monoclinic YMnFeO4 in P2_1/c by DFT-HSE06 => magnetization M 0.00 μB/atom
orthorhombic KCuHfS3 in Cmcm by r2SCAN+rVV10 => B0 49 GPa
rhombohedral MgTi6Ru7 in R-3, (12-32) surface by DFT-r2SCAN => surface energy per unit area 2.87 J/m²
monoclinic CuAlSi2TeSe5 in P2 by r2SCAN+rVV10 => E_f -0.50 eV/atom
rhombohedral BaGe(BO3)2 in R-3c, (01-18) surface by band alignment in G0W0 (on r2SCAN's bands) => ionisation potential of the most stable crystal face from one-shot GW 8.71 eV, electron affinity χ of the lowest-energy surface from G_0W_0 1.29 eV
orthorhombic Zn3TaN4 in Pmn2_1 by DFT-r2SCAN => density 7.27 g/cc, E_hull (compound itself excluded from the hull) 141 meV per atom, cohesive energy (E_coh) 4.32 eV/atom, N(EF) 0.43 per eV per atom
orthorhombic AlSi4C4N in Cmc2_1 by DFT-r2SCAN => E_f -0.54 eV/atom
monoclinic CuMgInTe3 in Cm, (010) surface by r2SCAN+rVV10 => E_vac − E_VBM 5.07 eV